Simulation summary

| formula | symmetry | case | method | remark | result |
|---|---|---|---|---|---|
| Y-doped polar orthorhombic ZrO2 (Pca2₁) with Y on 12.5% of cation sites and charge-compensating vacancies on 3.12% of O sites | - | (111) film, +2% biaxial strain, Zr28Y4O62 SQS cell, homogeneous polarization switching via the tetragonal phase | HSE06 on r2SCAN+rVV10 geometries | not checked against measurements; the polar phase is strongly distorted; a more distorted form of the stress-free polar phase is lower; the tetragonal structure is distorted; the reversed state isn't stable | barrier to reach the tetragonal phase 1.9 meV per formula unit |
| gaseous HfCl2(NMe2) | - | name: dichloro(dimethylamido)hafnium | binary-encounter-Bethe (BEB) theory on G0W0 levels//ωB97X-D3(BJ) | not checked against measurements | total cross section for ionization by electron impact at 50 eV 19.3 Å²; total cross section for ionization by electron impact at 70 eV 20.0 Å²; total cross section for ionization by electron impact at 100 eV 19.2 Å²; total cross section for ionization by electron impact at 200 eV 15.0 Å²; total cross section for ionization by electron impact at 500 eV 8.64 Å²; total cross section for ionization by electron impact at 1000 eV 5.20 Å² |
| amorphous In2O3 | - | In atom (bonded to 5 O; 3.40 Å from the defect) at interstitial H (charge -1; as a hydroxyl; nearest metals In at 2.5 Å, In at 2.6 Å, In at 2.8 Å, In at 2.8 Å and In at 3.0 Å) | HSE06 on r2SCAN geometries | such values missed their lab check, which had only other elements; a learned potential made the glass; it may ionize in a larger cell; metals trap two of the electrons, and in HSE06 such forms are almost never as stable as charge +1; includes a lasting rearrangement of the glass | QCC C_Q for In-115 152 MHz |
| diamond-cubic Ge | Fd-3m | N on Ge's site next to Sn on Ge's site, at the measured lattice, charge 0, C3v symmetry, local vibrational mode: the 2nd highest of 2, 2-fold degenerate | HSE | - | harmonic mode frequency ω (64-site supercell, Brillouin zone sampled at one point) 373 cm⁻¹ |
| wurtzite GaN | P63mc | B on Ga's site next to interstitial F, charge 0, C1 but nearly Cs symmetry, local vibrational mode: the 3rd highest of 7 | r²SCAN | may lie within the host's longitudinal optical band | ¹¹B→¹⁰B isotope shift of the harmonic frequency for the defect's B atom 15.9 cm⁻¹; ν_harm(¹⁵N) − ν_harm(¹⁴N) for substitution of one N at a distance of 1.63 Å from the defect B -6.4 cm⁻¹ |
| the reaction Ru(CH3)Cp(CO)2* → Ru(CH3)Cp(CO)* + CO* on Ru(0001) precovered with 10.1 H per nm² | - | 1.59 nm² cell | harmonic transition-state theory on RPBE//rev-vdW-DF2 | the search may have missed a lower arrangement of the layer; may be too fast, as any rise to the separated fragments isn't counted | log10(kf/s⁻¹) at 200 °C 11.9; log10(kf/s⁻¹) at 300 °C 12.2; log10(kf/s⁻¹) at 400 °C 12.3; log10 of the unblocked reaction probability per gas-surface encounter at 300 °C (no blocking by the layer) -7.3 |
| ruthenocene on a pristine TiC(100) surface | - | coverage 0.82 × 10¹⁴ cm⁻², molecular state | rev-vdW-DF2 | the same calculation in r2SCAN+rVV10 missed its lab check | E_slab+ads − E_slab − E_ads,free -0.55 eV |
| amorphous In-Ga-Zn-O (In:Ga:Zn = 3:2:1) | - | O atom (neighbours Ga at 1.91 Å (which has 5 O), In at 2.06 Å (6 O), In at 2.18 Å (6 O), In at 2.32 Å (6 O); 2.36 Å from the defect) at an O vacancy (charge +2; the missing O was bonded to 3 In and 1 Zn; nearest metals In at 2.3 Å, In at 2.3 Å, Zn at 2.5 Å, In at 2.5 Å and Ga at 3.4 Å), broadened by 1 eV, energy scale aligned to the experimental peak of ZnO | LAK with a full core hole on r2SCAN geometries | such values missed their lab check; a learned potential made the glass; includes a lasting rearrangement of the glass | leading-edge position of the O K-edge XAS at σ_abs = 0.25 Mb 532.19 eV; spectral centroid Ec of the oxygen K-edge absorption in the range 528 to 548 eV 538.84 eV; O K-edge NEXAFS peak position (1st of 3) 534.1 eV; energy of the 2nd of 3 maxima in the oxygen K-edge X-ray absorption spectrum 539.4 eV; O K-edge absorption peak energy (3rd of 3 peaks) 543.2 eV |
| amorphous Ga-Zn oxide (Ga:Zn = 1:2) | - | O atom (bonded to 1 Ga and 2 Zn; 3.77 Å from the defect) at an O vacancy holding one H (charge +1; as H on metal; the missing O was bonded to 1 Ga and 3 Zn; nearest metals Zn at 1.7 Å, Zn at 2.3 Å, Zn at 2.5 Å, Zn at 2.6 Å and Ga at 3.3 Å) | r²SCAN | not checked against measurements; a learned potential made the glass; includes a lasting rearrangement of the glass; without the cell's charged background, about 0.2 eV higher per unit of positive charge; with the core hole its sign may differ | initial-state O 1s core-level binding energy shift relative to the O average in the defect-free film -0.05 eV; O 1s BE shift (initial state only, same atom, defective minus pristine) 0.35 eV |
| HCl-assisted H2O2 oxidation of the Si-Si bond of the Si model cluster SiH(SiH3)F-SiH3 in aqueous solution | - | +3 explicit H2O, [preassociated etchant] = 1 M, stepwise oxidation | ωB97M-V/SMD//B3LYP-D4 | this method missed its lab check; the change with temperature is unreliable | Gibbs free energy barrier at 80 °C (largest rise from the reactants or any preceding minimum) 107.4 kJ mol⁻¹; log₁₀(k_TST/s⁻¹) per bond (80 °C, [preassociated etchant] = 1 M) -3.0 |
| Si DB with Si_2O backbonding near the HfSiO4/Si(001) interface | - | 0.7 Å into the Si from interface 1, the upper (001) face of Si against HfSiO4, total charge +1, reaction: Si-H + H on an anion → bare Si + H2 | HISS + transition-state theory with a kT/h prefactor | one path at one site in one model; the reactants have a lower arrangement; the same calculation in HSE06 missed its lab check | base-10 logarithm of the zero-point-corrected forward rate in s⁻¹ at 125 °C 5.3; base-10 logarithm of the zero-point-corrected forward rate in s⁻¹ at 400 °C 8.7 |
| Co(PF3) adsorbed on Co/Si-terminated CoSi2(110) | - | - | rev-vdW-DF2 | - | sum of net atomic Bader charges over the adsorbate -0.19 e; ΔΦ upon adsorption (1 adsorbate per 1.21 nm²) 0.05 eV; highest harmonic vibrational frequency of the adsorbate 823 cm⁻¹ |
| (111) surface of copper, initially bare, with 4.6 hydrogen atoms added per square nanometer | - | recoil ejection of CuH from the surface, collective kick of the CuH unit (shared ligands in) along the surface normal, outward, 9 Cu–Cu, 1 Cu–H and 2 H–Cu bonds to the surface, Cu at −0.91 Å relative to the highest atom, 0.66 nm² cell, 0 K, one 5.276 eV trajectory | r2SCAN molecular dynamics | - | net spin moment inside the atomic spheres of the CuH at 13.99 fs 0.00 μB; net spin moment inside the atomic spheres of the CuH at 27.17 fs 0.00 μB; net spin moment inside the atomic spheres of the CuH at 40.34 fs 0.00 μB; net spin moment inside the atomic spheres of the CuH at 57.94 fs 0.00 μB; net spin moment inside the atomic spheres of the CuH at 75.54 fs 0.00 μB; net spin moment inside the atomic spheres of the CuH at 102.15 fs 0.00 μB |
| VN | P-6m2 | interstitial F, most stable site, F next to 3 V and 6 N | r²SCAN | - | minimum F-V distance 1.79 Å; minimum F-N distance 2.19 Å; separation of the fluorine atom from the closest ideal F-neighboring vanadium lattice site 1.58 Å |
| atomic Br adsorbed on Si(111), with one H on each top Si atom | - | 0.87 adsorbates per nm² | r2SCAN+rVV10 | - | adsorption-induced vacuum level shift 0.30 eV; adsorbate spin magnetic moment from Hirshfeld partitioning (absolute value) 0.07 μB |
| first saddle point on the reaction path for Y–O bond rupture by H3PO4 in water-solvated YF2(H2O)-OY(OH)2(H2O) (cluster model for Y2O3) | - | 3 further explicit waters, etchant at 1 mol/L, a path on which the metal first binds the new group; at this point: Y-O forms | B3LYP-D4/C-PCM | - | Y-O bond distance (bond to the leaving group) 2.220 Å; imaginary-mode frequency νi (magnitude) 86 cm⁻¹; bond-forming Y–O distance 3.212 Å; angle θ between the incipient bond and the bond to the leaving group (LG) 79 degrees |